First-principles data

amorphous InGaZnO4 with a low mass density of 4.75 g cm⁻³, Zn atom (bonded to 4 O; 3.61 Å from the defect) (the lower in coupling of 2 such) at interstitial H (charge +1; as a hydroxyl; nearest metals In at 2.6 Å, In at 2.6 Å, Ga at 2.8 Å, Zn at 3.4 Å and In at 3.5 Å)
functional: LAK on r2SCAN geometries
remark: such values missed their lab check; a learned potential made the glass
quadrupole coupling C_Q of ⁶⁷Zn: -21.0 MHz